Formula, System, Functional, Remark, BDE(0 K) [eV]
gas-phase dissociation 4-MeOC6H4NH2 → C7H8NO (SMILES COc1ccc([NH])cc1) + H, parent molecule: 4-methoxyaniline, r2SCAN-D4//ωB97X-D3(BJ), not checked against measurements, 3.53
the gas-phase dissociation SiMe2(OiPr) → SiMe(OiPr) + CH3, -, PBE0-D3(BJ)//ωB97X-D3(BJ), not checked against measurements, 2.32
gas-phase dissociation AuMe(C2H4) → AuMe + C2H4, -, CCSD(T)//ωB97X-D3(BJ), not checked against measurements, 1.14
TeO₃ → TeO₂ + O (gas phase), -, B2GP-PLYP-D3(BJ)//ωB97X-D3(BJ), not checked against measurements, 1.72
the gas-phase dissociation LaBr2 → LaBr + Br, -, r2SCAN-D4//ωB97X-D3(BJ), not checked against measurements; a ground state's spin is unsure, 4.59
gas-phase dissociation SnMe2(tBu) → SnMe(tBu) + CH3, -, ωB97M-V//ωB97X-D3(BJ), not checked against measurements, 1.76
the gas-phase dissociation SiF → Si + F, -, ωB97M-V//ωB97X-D3(BJ), not checked against measurements, 6.13
bond scission in a free IrF(CO)₃ molecule to form IrF(CO)₂ and CO, -, B2GP-PLYP-D3(BJ)//ωB97X-D3(BJ), not checked against measurements, 1.42
CCl₂Br₂ → CCl₂Br + Br (gas phase), -, CCSD(T)//ωB97X-D3(BJ), not checked against measurements, 2.26
gas-phase dissociation PhNHMe → C6H6N (SMILES [NH]c1ccccc1) + CH3, parent molecule: N-methylaniline, PBE0-D3(BJ)//ωB97X-D3(BJ), not checked against measurements, 3.05
the gas-phase dissociation HfCp(OH) → HfCp + OH, -, B2GP-PLYP-D3(BJ)//ωB97X-D3(BJ), not checked against measurements; spin-contaminated, 5.79
MoOBr₄ → MoOBr₃ + Br (gas phase), -, ωB97M-V//ωB97X-D3(BJ), not checked against measurements, 1.04